Calculated properties

PET-OMat-S (machine-learned potential) gives HgZn4Te5 (I-4m2) (+3.6% shear strain between [100] and [001]) a strain energy of 3.333 meV atom⁻¹ and a stress in shear of 0.974 GPa.

HSE06 hybrid DFT predicts that HfZrTa2Si2 (I4mm) has a D(E) averaged from about 0.2 eV below to about 0.2 eV above E$_F$ of 0.326 states/eV per atom, a G$_H$ of 77.80 GPa, an aggregate Young's modulus Y (VRH) of 202.7 GPa, a single-crystal elastic constant C11 of 222.1 GPa, a single-crystal elastic constant C12 of 187.8 GPa and a single-crystal elastic constant C13 of 94.54 GPa.

MS-B86bl gives KNaO$_4$Se (I-4) a heat of formation of -1.33 eV per atom.

DFT (PBEsol) gives BRh$_2$RuZr (P4/mmm) a compression modulus of 247 GPa.

vdW-DF2 gives Ag2SO2 (Fdd2) (remark: doubtful: it relaxed to a cell whose proportions differ from the given one's by over 8%) a V/N of 16.5 Å^3/atom.

PET-MAD-S 1.6 (machine-learned potential) gives Cu$_2$GeSe$_3$TeZn (Cm) a G$_H$ of 26.04 GPa, an aggregate Young's modulus Y (VRH) of 68.23 GPa, a highest phonon frequency at q = 0 for the cell used in the calculation of 242.0 cm^-1, a Poisson's ratio (Voigt–Reuss–Hill average) of 0.310, a polycrystalline longitudinal elastic wave velocity v$_l$ of 4.090 km s⁻¹ and a polycrystalline shear wave velocity of 2.146 km s⁻¹.

DFT (PBEsol) gives ordered ZnS$_{0.25}$Se$_{0.5}$Te$_{0.25}$ (I-4) a single-crystal elastic constant C33 of 86.91 GPa, a single-crystal elastic constant C44 of 38.85 GPa, a Poisson's ratio (Voigt–Reuss–Hill average) of 0.305, a polycrystalline longitudinal elastic wave velocity v$_l$ of 4.389 km s⁻¹, a polycrystalline shear wave velocity of 2.326 km s⁻¹ and a Θ$_D$ (elastic) of 273.0 K.

SCAN predicts that KScS2 (P-3m1) has a heat of formation of -2.06 eV per atom.

r²SCAN+D3(BJ) gives CsHO (Cmc2$_1$) (+3% (001) biaxial strain, out-of-plane dimension fixed) (remark: without LO-TO splitting) a highest-frequency Γ mode without LO–TO splitting of 3647 cm^-1.

DFT-LDA predicts that AlB$_2$GaInN$_5$ (Cm) has a theoretical E$_g$ of 2.02 eV.

r2SCAN meta-GGA gives Br$_6$CsIn$_2$La (R3) a heat of formation of -1.71 eV per atom.

DFT (PBEsol) predicts that O$_7$Si$_2$SrTi (Cmcm) (+0.75% strain applied along the [001] axis) (remark: without LO-TO splitting) has a highest-frequency Γ mode without LO–TO splitting of 1224 cm^-1.

MACE-MPA-0 (machine-learned potential) predicts that ZrGa2-type Al$_2$Ti (shear strain of +2.25% between the [100] and [001] directions) has a softest optical mode frequency at q = 0 (negative if unstable) of 197.0 cm^-1.

DFT (PBEsol) predicts that As2O3 (P31c) has a theoretical E$_g$ of 2.85 eV. In the lab, As2O3 (phase not stated) shows a band gap of 4.0 eV (approximate value).

PET-OMat-S (machine-learned potential) gives LaPdSb (F-43m) a G$_H$ of 35.26 GPa, an aggregate Young's modulus Y (VRH) of 91.46 GPa, a single-crystal elastic constant C11 of 134.3 GPa, a single-crystal elastic constant C12 of 45.49 GPa, a single-crystal elastic constant C44 of 30.20 GPa and a Poisson's ratio (Voigt–Reuss–Hill average) of 0.297.

r2SCAN meta-GGA predicts that LaCuP (P63/mmc) has a V/N of 20.0 Å^3/atom.

r2SCAN meta-GGA predicts that CaCu$_2$Zr (P4/mmm) (keeping the CaZrIr$_2$ lattice) has a D(E) averaged from about 0.2 eV below to about 0.2 eV above E$_F$ of 0.848 states/eV per atom, a polarization-averaged intraband plasma energy of 4.450 eV, a Drude ħω_p (ab-plane component) of 5.141 eV, a mean ρ$_0$ × λ over crystal directions of 10.22 10⁻¹⁶ Ω m² and an in-plane ρλ product of 7.802 10⁻¹⁶ Ω m².

r2SCAN meta-GGA gives Co$_5$Nb (P-62m) (remark: doubtful) a heat of formation of 0.07 eV per atom.

TM gives CO$_5$Zr$_6$ (P4/mmm) a D(E) averaged from about 0.4 eV below to about 0.4 eV above E$_F$ of 0.336 states/eV per atom.

PET-OMAD-S (machine-learned potential) predicts that Cu$_4$Mg$_4$SbSn$_3$ (P-43m) has a G$_H$ of 37.47 GPa, an aggregate Young's modulus Y (VRH) of 95.18 GPa, a highest phonon frequency at q = 0 for the cell used in the calculation of 242.8 cm^-1, an energy relative to the composition-weighted average of MgCuSn and MgCuSb in their F-43m forms of -1.126 meV atom⁻¹, a Poisson's ratio (Voigt–Reuss–Hill average) of 0.270 and a polycrystalline longitudinal elastic wave velocity v$_l$ of 4.482 km s⁻¹.

DFT (PBEsol) gives CoMnTe (F-43m) (+1.5% strain applied along the [111] axis) a D(E) averaged from about 0.2 eV below to about 0.2 eV above E$_F$ of 0.419 states/eV per atom, a mean magnitude of the group velocity on the Fermi surface of 4.594 10⁵ m/s, a spin polarisation in the vicinity of the Fermi level of 100 %, a maximum local spin moment of 3.454 μB, a strain energy of 1.584 meV atom⁻¹ and a uniaxial stress (tension positive) of 2.083 GPa.

optB88-vdW predicts that HfSe3 (P21/m) has a theoretical E$_g$ of 0.18 eV. Measurements on it find an optical gap of 1.02 eV (ZrSe3 type, diffuse reflectance spectroscopy).

r²SCAN-L predicts that calcium hexafluorosilicate (Fm-3m) (remark: doubtful) has a direction-averaged hole mass m$_h$ (harmonic mean) of 4.951 mₑ.

CHGNet 0.3.0 (machine-learned potential) gives kesterite copper manganese tin sulfide (remark: not the ground state) a V/N of 20.6 Å^3/atom.

RPA@r²SCAN gives YScAl2N4 (P4/mmm) a heat of formation of -1.35 eV per atom.

r2SCAN meta-GGA gives SrMg2InSn (I4mm) (+5.4% shear strain between [110] and [001]) an average distance from each atom to its closest neighbor of 2.994 Å, a distance from magnesium to the closest atom in its first coordination shell of 2.887 Å and a maximum first-shell bond length around magnesium of 2.958 Å.

MACE-MPA-0 (machine-learned potential) gives AgCu$_2$Ga (P4/mmm) a heat of formation of -0.01 eV per atom.

MACE-MPA-0 (machine-learned potential) predicts that AlCdGaSe$_2$Te$_2$ (C2) has a G$_H$ of 17.37 GPa, an aggregate Young's modulus Y (VRH) of 44.22 GPa, a Poisson's ratio (Voigt–Reuss–Hill average) of 0.273, a polycrystalline longitudinal elastic wave velocity v$_l$ of 3.388 km s⁻¹, a polycrystalline shear wave velocity of 1.893 km s⁻¹ and a Θ$_D$ (elastic) of 200.9 K.

GFN1-xTB (tight binding) predicts that OTi$_6$ (P-31m) (+1% strain applied along the [11-20] axis) has a strain energy of 0.968 meV atom⁻¹ and a uniaxial stress (tension positive) of 1.559 GPa.

PBEsol on HSE06 bands + spin-orbit coupling gives InGaN2 (I-42d) (-0.5% biaxial strain in the (001) plane) a spherically averaged electron mobility μ$_n$ (300 K) of 2131 cm²/Vs, a 300 K electron mobility averaged within the strain plane of 2183 cm²/Vs, an out-of-plane electron mobility at 300 K under in-plane strain of 2028 cm²/Vs, a μ$_p$ at 300 K (isotropic average) of 62.27 cm²/Vs, a hole mobility at 300 K averaged over directions in the strained plane of 61.16 cm²/Vs and a hole drift mobility perpendicular to the plane of strain (T = 300 K) of 64.49 cm²/Vs.

PET-MAD-S 1.6 (machine-learned potential) gives Au$_2$Sr (Fd-3m) a G$_H$ of 13.53 GPa, an aggregate Young's modulus Y (VRH) of 38.06 GPa, a single-crystal elastic constant C11 of 82.99 GPa, a single-crystal elastic constant C12 of 60.75 GPa, a single-crystal elastic constant C44 of 15.42 GPa and a Poisson's ratio (Voigt–Reuss–Hill average) of 0.407.

r2SCAN meta-GGA predicts that AlInGa4PAs5 (Pmm2) has a heat of formation of -0.47 eV per atom.